DFT results

When the V2GaC MAX phase(10-10) surface (V2Ga termination above 2 C) is calculated with r2SCAN, the shift of the outer V atoms toward the vacuum, relative to the slab midplane is -0.22 Å and the shift of the outer Ga atoms toward the vacuum, relative to the slab midplane is -0.06 Å.